With PBE+D3(BJ), we obtain for Al4SeS3 [#164] (ordered, space group P-3m1, 0% unlike pairs) a total energy with respect to the P3m1-ordered phase of -0.180 meV per atom. Calculations on WSSe [#187] (ordered, space group P-6m2, 35% unlike pairs) with DFT (PBE) (remark: doubtful: it includes the strain energy of another functional's geometry) yield a total energy with respect to the P3m1-ordered phase of 0.580 meV per atom.